Formula & Symmetry & System & Theory & Remark & Result \\
\hline
amorphous In-Ga-Zn-O (In:Ga:Zn = 2:3:1) & - & O atom (of those within 4 Å) whose 1s level changes most at an O vacancy (charge +2) & r2SCAN ΔSCF & not checked against measurements; a learned potential made the glass; without the cell's charged background, about 0.2 eV higher per unit of positive charge; some sites include a lasting rearrangement of the glass & core-level O 1s binding-energy shift (relative to its element's mean in the defect-free film, mean over 36 sites) 0.40 eV; core-level O 1s binding-energy shift (relative to its element's mean in the defect-free film, lowest of 36 sites) -0.71 eV; core-level O 1s binding-energy shift (relative to its element's mean in the defect-free film, highest of 36 sites) 1.34 eV; core-level O 1s binding-energy shift (relative to its element's mean in the defect-free film, mean over the 8 sites where it's bonded to 2 In and 1 Ga) 0.02 eV; core-level O 1s binding-energy shift (relative to its element's mean in the defect-free film, mean over the 5 sites where it's bonded to 2 In, 1 Ga and 1 Zn) 0.40 eV; core-level O 1s binding-energy shift (relative to its element's mean in the defect-free film, mean over the 7 sites where it's bonded to 1 In and 2 Ga) 0.70 eV \\
amorphous In-Ga-Zn oxide (In:Ga:Zn = 1:3:2) & - & O atom (neighbours Ga at 1.87 Å (which has 4 O), Zn at 1.88 Å (3 O), In at 2.07 Å (5 O); 3.83 Å from the defect) at an O vacancy (charge 0; the missing O was bonded to 2 In, 1 Ga and 1 Zn; nearest metals In at 1.8 Å, Zn at 1.9 Å, In at 2.3 Å, Zn at 3.2 Å and Ga at 3.2 Å) & LAK ΔSCF on r2SCAN geometries & not checked against measurements; a learned potential made the glass; includes a lasting rearrangement of the glass & core-level O 1s binding-energy shift (relative to its element's mean in the defect-free film) -0.36 eV \\
amorphous gallium zinc oxide with an atomic Ga:Zn ratio of 1:2 & - & O atom (of a hydroxyl; neighbours Ga at 1.96 Å (which has 6 O), Zn at 2.07 Å (4 O); H at 0.970 Å; 0.97 Å from the defect) at interstitial H (charge -1; as a hydroxyl; nearest metals Ga at 2.4 Å, Ga at 2.6 Å, Zn at 2.6 Å, Zn at 2.8 Å and Zn at 3.0 Å) & r2SCAN ΔSCF & a learned potential made the glass; metals trap two of the electrons, and in HSE06 such forms are almost never as stable as charge +1; without the cell's charged background, about 0.2 eV higher per unit of positive charge & core-level O 1s binding-energy shift (relative to its element's mean in the defect-free film) 1.15 eV \\
HfO$_{2}$/SiO$_{2}$ (both amorphous) between (001)-oriented TiN electrodes with O added at an areal density of 1.7 nm⁻² & - & O atom (bonded to 2 Si at 1.61 to 1.65 Å with an angle of 144°; 2.7 Å from the defect's centre; 4.7 Å into the amorphous SiO2 from the electrode's outer plane) at N on O's site (2.1 Å into the amorphous SiO2 from the electrode's outer plane) in a stack & r2SCAN ΔSCF & atoms' shifts narrowly missed their lab check; one small model of the interface; the stack has a lower, rebuilt form & core-level O 1s binding-energy shift (relative to the same atom without the defect) -0.41 eV \\
amorphous gallium zinc oxide with an atomic Ga:Zn ratio of 5:1 & - & O atom (of a hydroxyl; neighbours Ga at 1.91 Å (which has 4 O), Ga at 1.94 Å (5 O); H at 0.970 Å; 0.97 Å from the defect) at interstitial H (charge +1; as a hydroxyl; nearest metals Ga at 2.4 Å, Ga at 2.5 Å, Ga at 2.9 Å, Ga at 3.0 Å and Ga at 3.0 Å) & HSE06 ΔSCF on r2SCAN geometries & a learned potential made the glass; without the cell's charged background, about 0.2 eV higher per unit of positive charge & core-level O 1s binding-energy shift (relative to its element's mean in the defect-free film) 1.76 eV \\
alpha-Al$_{2}$O$_{3}$ & R$\bar{3}$c & Y incorporated on the Al sublattice complexed with Ge incorporated on the Al sublattice, charge +1, atom: O with 2 Al at 1.86 to 1.91 Å, 1 Ge at 1.94 Å and 1 Y at 2.35 Å, 1.9 Å from the defect & r2SCAN ΔSCF & such values missed their lab check & core-level O 1s binding-energy shift (relative to the perfect crystal) 0.37 eV; initial-state part of the O 1s shift (relative to the perfect crystal) 0.74 eV; final-state (screening) part of the O 1s shift (relative to the perfect crystal) -0.37 eV \\
SiO2 on Si(001) under 1.5% biaxial compression & - & O atom (bonded to 2 Si at 1.59 Å with an angle of 164°; 5.7 Å from the defect's centre; 5.9 Å into the amorphous SiO2 from the other interface) at interstitial H (charge +1; 4.8 Å into the amorphous SiO2 from the interface) in a stack & r2SCAN ΔSCF on HSE06 geometries & atoms' shifts narrowly missed their lab check; one small model of the interface & core-level O 1s binding-energy shift (relative to the mean line inside the amorphous SiO2 without the defect) 0.49 eV \\
amorphous Al2O3 on amorphous InGaZn4O7 & - & O atom (bonded to 1 Ga at 1.86 Å and 3 Zn at 2.00 to 2.11 Å; 3.3 Å from the defect's centre; 4.2 Å into the amorphous InGaZn4O7 from the interface) at an O vacancy (charge +2; 1.0 Å into the amorphous InGaZn4O7 from the interface) in a stack & r2SCAN ΔSCF on HSE06 geometries & atoms' shifts narrowly missed their lab check; one small model of the interface; includes a wider rearrangement of the stack & core-level O 1s binding-energy shift (relative to the same atom without the defect) 0.06 eV \\